Computed values

TlSiS<sub>3</sub> in P-31m, no. 162; SOGGA (remark: doubtful: it includes the strain energy of another functional's geometry); heat of formation -0.4 eV per atom